At the HSE level, KLiTlSb (R3m) (on the lattice of RbLiTlSb) shows a calculated band gap Eg of 0.68 eV.